## GaSc2F9 in #164
GGA-PBEsol results
remark: doubtful
hole effective mass mh* harmonically averaged over directions: 3.133 m₀

## IrF3 (iridium(III) fluoride) in #167
mBJ results
hole effective mass mh* harmonically averaged over directions: 2.755 m₀

## Li9BiSb2 in Immm, +0.75% biaxial strain in the (001) plane
LDA results
hole effective mass mh* harmonically averaged over directions: 0.263 m₀

## InGaMgO4 in R3m, +1.6% biaxial strain in the (0001) plane
LDA results
remark: doubtful
hole effective mass mh* harmonically averaged over directions: 2.553 m₀

## ordered Sn0.125Si0.875C in #160, biaxially strained by +1% in the (0001) plane
GGA-PBEsol results
hole effective mass mh* harmonically averaged over directions: 0.616 m₀
strain energy: 3.539 meV atom⁻¹
mean in-plane stress (negative in compression): 5.140 GPa

## Cs4F3Br in Pmmm
r²SCAN results
remark: doubtful
hole effective mass mh* harmonically averaged over directions: 1.083 m₀

## YTaBi2O8 in Imm2
GGA-PBEsol results
hole effective mass mh* harmonically averaged over directions: 1.985 m₀
shear modulus (VRH average): 62.84 GPa
VRH Young's modulus: 166.3 GPa
highest phonon frequency at q = 0 for the cell used in the calculation: 763.6 1/cm
ν_VRH: 0.323
longitudinal sound speed in the polycrystalline material: 5.476 km/s

## CrLiKO4 in #82, biaxially strained by +2% in the (001) plane
HSE03 results
remark: doubtful
hole effective mass mh* harmonically averaged over directions: 6.353 m₀